Computed values

1. near-interface V_As at the cation-terminated In0.5Ga0.5As(001)/Al2O3 interface, 7.9 Å into the In0.5Ga0.5As from interface 1, the upper cation-terminated (001) face of In0.5Ga0.5As against Al2O3, site bonded to 2 Ga + 2 In: HSE06 (remark: one site in one model; one charge is only metastable; the defect moves or rebonds away from this site; not converged with the cell's size; this method missed its lab check; includes rebonding) E_T,vert(-2→-3) − E_V(In0.5Ga0.5As) 1.32 eV, lattice relaxation energy following the vertical -2 → -3 transition 0.34 eV, E_T,vert(-3→-2) − E_V(In0.5Ga0.5As) 0.76 eV, lattice relaxation energy following the vertical -3 → -2 transition 0.22 eV, configuration coordinate displacement ΔQ for the -2/-3 transition 8.0 amu^½ Å